[r²SCAN+rVV10] amorphous WO3 with 4.1 OH/nm² (model of the native oxide on W), Mo(C6H6)2 adsorbed, lateral cell area: 1.46 nm² (remark: not checked against measurements; a structure isn't fully relaxed; an electron probably moves on adsorption; may be too low, as electrons probably enter the slab's coarsely sampled conduction band; one patch of a glass that a learned potential made; the adsorbed molecule is an ion): molecular adsorption energy (negative if bound) = -1.50 eV
[optB88-vdW//r²SCAN+rVV10] H/O/TiN(111) with a full O layer on the next-layer N sites and an H:O ratio of 1:3, H sitting on O, MoO2Br2 adsorbed, lateral cell area: 0.93 nm² (remark: not checked against measurements; crowded by its periodic images; the adsorbed molecule is an ion): molecular adsorption energy (negative if bound) = -1.16 eV
[rev-vdW-DF2//r²SCAN+rVV10] pristine Ru(0001), bis(tert-butylimido)bis(dimethylamido)molybdenum adsorbed, lateral cell area: 1.57 nm² (remark: this method missed its lab check on desorption): molecular adsorption energy (negative if bound) = -3.38 eV
[rev-vdW-DF2//r²SCAN+rVV10] a-SiO2 (4.1 OH/nm²), tetrakis(dimethylamido)hafnium adsorbed on a full inhibitor layer of butyltrihydroxysilane (bound by Si(nBu)(OH)3 + H* → SiC4H11O2* + H2O; 2.8 per nm²), less one molecule per cell,, lateral cell area: 1.45 nm² (remark: not checked against measurements; a better pose may have been missed; one patch of a glass that a learned potential made; the slab has a lower form): molecular adsorption energy (negative if bound) = -0.93 eV